Simulation summary

Measurements on CuBr (F-43m) find a formation enthalpy of -25.3 kcal/mol (298 K). With r2SCAN+D4, we obtain for zinc-blende copper(I) bromide a heat of formation of -0.3 eV per atom.

With r2SCAN, we obtain for KLaHfO4 (P4/nmm) a heat of formation of -3.3 eV per atom.

With r2SCAN+D4, we obtain for YHS (P-6m2, No. 187) a heat of formation of -1.8 eV per atom.

Calculations on CaAgSi (Imm2, No. 44) with r2SCAN yield a heat of formation of -0.4 eV per atom.

With r2SCAN+rVV10, we obtain for K2PbCl6 (P-31m) a heat of formation of -1.5 eV per atom.

Calculations on CaAuCl (R-3m) with r2SCAN yield a heat of formation of -1.6 eV per atom.

With r2SCAN, we obtain for Tm2SiO5 (C2/c) a heat of formation of -3.7 eV per atom.

With HSE06+D3, we obtain for chalcopyrite copper aluminum ditelluride a heat of formation of -0.4 eV per atom.

With r2SCAN, we obtain for YRhSb (Pnma, No. 62) a heat of formation of -1.1 eV per atom.

With r2SCAN, we obtain for Pb2LaF7 (C2/m, No. 12) (no spin) a heat of formation of -3.3 eV per atom.

With r2SCAN, we obtain for K12VO3(O2)(PO4)3 (P1, No. 1) (no spin) a heat of formation of -2.3 eV per atom.

With r2SCAN, we obtain for Cr3GeC (Cmcm, No. 63) a heat of formation of 0.0 eV per atom.